Calculated properties

Formula  System  Functional  Remark  Result
wet-etch step in which aqueous H3O⁺ breaks the Si-Cl bond of Si(SiH3)3-Cl (a model cluster for silicon previously etched with a halogen) by acid hydrolysis  1 explicit waters beyond the reactants, c(etchant) = 1 mol/L, direct, no adduct  ωB97M-V/C-PCM//B3LYP-D4  this method missed its lab check; rough, as its top isn't a saddle; with so few waters the barrier may be far off  largest free energy barrier at 25 °C measured from the reactants or any preceding minimum 120.3 kJ/mol; log10 of the reaction rate per bond in 1/s from the Eyring equation at 25 °C with 1 M etchant -8.3
reaction in which H2O2 keeps its own O–O bond while splitting the Sn–O bond of SnF3–OSi(OH)3 (a cluster model of tin silicate) in water  3 additional explicit water molecules, 1 M etchant, pathway in which the metal first binds the incoming group  ωB97M-V/C-PCM//B3LYP-D4  this method missed its lab check; the metal has fewer neighbors than in many solids, so may react far more easily than its film; the metal may hold too few waters; ωB97M-V's barriers on metals are below measured ones; forms with a further bridge, which can be much lower, were left out  largest free energy barrier at 25 °C measured from the reactants or any preceding minimum 57.1 kJ/mol; log10 of the reaction rate per bond in 1/s from the Eyring equation at 25 °C with 1 M etchant 2.8
aqueous cleavage of the Si-N bond of Si(SiH3)(NH2)2-NHSiH3 (a cluster model of silicon-rich nitride) by water (helped by H3PO4)  associative pathway, 3 additional explicit waters, etchant concentration 1 mol/L  r²SCAN-D4/SMD//B3LYP-D4  this method missed its lab check; probably overstates the barrier, as another protonated group would leave first; another of the molecules may react from a side branch more easily; ωB97M-V's Si-N barriers are far below those from measured etch rates  largest free energy barrier at 25 °C measured from the reactants or any preceding minimum 33.3 kJ/mol; log10 of the reaction rate per bond in 1/s from the Eyring equation at 25 °C with 1 M etchant 7.0
the aqueous oxidation of the Si-Si bond of SiH(OH)-Si on an edge of a ten-atom cage cut from silicon and capped with H, as on a (100) face (a cluster model of silicon) by ClO⁻  3 further explicit waters, etchant at 1 mol/L, an alternative to the lowest path found, multistep oxidation  ωB97M-V/C-PCM//B3LYP-D4  this method missed its lab check; only the oxidant's O transfer was searched, and its Cl transfer may be much faster  largest free energy barrier at 25 °C measured from the reactants or any preceding minimum 54.8 kJ/mol
cleavage of the Si–O bond by aqueous OH⁻ in the SiF3-OSi(OH)3 cluster model of SiO2  no further explicit waters, etchant at 1 mol/L, associative path  ωB97M-V/C-PCM//B3LYP-D4  this method missed its lab check; with so few waters the barrier may be far off  largest free energy barrier at 25 °C measured from the reactants or any preceding minimum 91.3 kJ/mol; log10 of the reaction rate per bond in 1/s from the Eyring equation at 25 °C with 1 M etchant -3.2
cleavage of the Al–O bond by aqueous HF2⁻ in the AlCl2(H2O)-OAl(OH)2(H2O) cluster model of Al2O3  3 additional explicit water molecules, 1 M etchant, pathway in which the metal first binds the incoming group  ωB97M-V/SMD//B3LYP-D4  this method missed its lab check; the metal has fewer neighbors than in many solids, so may react far more easily than its film; the metal may hold too few waters; ωB97M-V's barriers on metals are below measured ones; forms with a further bridge, which can be much lower, were left out  largest free energy barrier at 25 °C measured from the reactants or any preceding minimum 36.9 kJ/mol; log10 of the reaction rate per bond in 1/s from the Eyring equation at 25 °C with 1 M etchant 6.3
Si-N cleavage reaction in silicon nitride wet etching by aqueous HF2⁻ (model cluster Si(OH)3-NHSiH3)  no further explicit waters, etchant at 1 mol/L, associative path  DLPNO-CCSD(T)/CBS//B3LYP-D4 plus ωB97M-V/SMD solvation  this method missed its lab check; with so few waters the barrier may be far off; ωB97M-V's Si-N barriers are far below those from measured etch rates  largest free energy barrier at 25 °C measured from the reactants or any preceding minimum 42.2 kJ/mol; log10 of the reaction rate per bond in 1/s from the Eyring equation at 25 °C with 1 M etchant 5.4
the aqueous cleavage of the Si-O bond of Si(NH2)(OH)2-OSiH3 (a cluster model of silicon oxynitride) by HO2⁻ (keeping its O-O bond)  3 further explicit waters, etchant at 1 mol/L, an alternative to the lowest path found, associative path  DLPNO-CCSD(T)/CBS//B3LYP-D4 plus ωB97M-V/SMD solvation  this method missed its lab check  largest free energy barrier at 25 °C measured from the reactants or any preceding minimum 53.7 kJ/mol
the aqueous oxidation of the Si-Si bond of SiH2(SiH3)-SiH3 (a cluster model of silicon) by H2O2  no further explicit waters, etchant at 1 mol/L, one-step oxidation  DLPNO-CCSD(T)/CBS//B3LYP-D4 plus ωB97M-V/SMD solvation  this method missed its lab check; another saddle is lower in this method  largest free energy barrier at 25 °C measured from the reactants or any preceding minimum 168.1 kJ/mol; log10 of the reaction rate per bond in 1/s from the Eyring equation at 25 °C with 1 M etchant -16.7
HF2⁻-mediated Hf–O bond breaking with NH4⁺ participation in the HfO2 model compound Hf(OH)3-OHf(OH)3 in water  3 additional explicit water molecules, 1 M preassociated etchant, incoming ligand binds to the metal first  ωB97M-V/SMD//B3LYP-D4  this method missed its lab check; the metal has fewer neighbors than in many solids, so may react far more easily than its film; the metal may hold too few waters; ωB97M-V's barriers on metals are below measured ones; forms with a further bridge, which can be much lower, were left out  largest free energy barrier at 25 °C measured from the reactants or any preceding minimum 52.7 kJ/mol; log10(k_Eyring/s⁻¹) per bond at 25 °C with 1 mol/L pre-associated etchant 3.6
aqueous hydrolysis of the Si-O bond of Si(NH2)(OH)2-OSiH3 (SiON cluster model) assisted by NH3  associative pathway, 3 additional explicit waters, etchant concentration 1 mol/L  LC-ωPBE-D3(BJ)/SMD//B3LYP-D4  this method missed its lab check; probably overstates the barrier, as another protonated group would leave first  ΔG‡(25 °C, largest rise from reactants or any earlier minimum, incl. off-path) 58.7 kJ/mol; log10 of the reaction rate per bond in 1/s from the Eyring equation at 25 °C with 1 M etchant 2.5
H2O2-induced oxidation in water of the In–As linkage in an In(OH)2(H2O)–AsH2 cluster representing InAs  1 further explicit water, etchant at 1 mol/L, a second alternative to the lowest path found, multistep oxidation  PBE0-D3(BJ)/SMD//B3LYP-D4  this method missed its lab check; the metal has fewer neighbors than in many solids, so may react far more easily than its film; the metal may hold too few waters; ωB97M-V's barriers on metals are below measured ones  largest free energy barrier at 25 °C measured from the reactants or any preceding minimum 126.1 kJ/mol
the aqueous cleavage of the Si-Si bond of SiH(OSiH3)(SiH3)-SiH3 (a cluster model of silicon's native oxide) by water (helped by NH3)  3 further explicit waters, etchant at 1 mol/L, an alternative to the lowest path found, associative path  ωB97M-V/SMD//B3LYP-D4  this method missed its lab check  largest free energy barrier at 25 °C measured from the reactants or any preceding minimum 56.2 kJ/mol
scission by aqueous HF2⁻ of the W–N bond in a WO2(OH)-NHWO2OH cluster modeling the oxidized surface of tungsten nitride  3 additional explicit water molecules, 1 M etchant, pathway in which the metal first binds the incoming group  ωB97M-V/C-PCM//B3LYP-D4  this method missed its lab check; the metal has fewer neighbors than in many solids, so may react far more easily than its film; the metal may hold too few waters; ωB97M-V's barriers on metals are below measured ones; forms with a further bridge, which can be much lower, were left out  largest free energy barrier at 25 °C measured from the reactants or any preceding minimum 35.5 kJ/mol; log10 of the reaction rate per bond in 1/s from the Eyring equation at 25 °C with 1 M etchant 6.6
cleavage of the Si–N bond by aqueous HF2⁻ in the SiF3-NHSi(CH3)3 cluster model of SiCN  associative pathway, 3 additional explicit waters, etchant concentration 1 mol/L  ωB97M-V/SMD//B3LYP-D4  this method missed its lab check; ωB97M-V's Si-N barriers are far below those from measured etch rates  largest free energy barrier at 25 °C measured from the reactants or any preceding minimum 32.4 kJ/mol; log10 of the reaction rate per bond in 1/s from the Eyring equation at 25 °C with 1 M etchant 7.1
aqueous cleavage of the Ti-N bond of Ti(NH2)3-NHTi(NH2)3 (a cluster model of a nitrogen-rich nitride of Ti) by HF with H3O⁺  3 additional explicit water molecules, 1 M preassociated etchant, incoming ligand binds to the metal first  r²SCAN-D4/SMD//B3LYP-D4  this method missed its lab check; the metal has fewer neighbors than in many solids, so may react far more easily than its film; the metal may hold too few waters; ωB97M-V's barriers on metals are below measured ones; forms with a further bridge, which can be much lower, were left out  largest free energy barrier at 25 °C measured from the reactants or any preceding minimum 43.6 kJ/mol; log10(k_Eyring/s⁻¹) per bond at 25 °C with 1 mol/L pre-associated etchant 5.2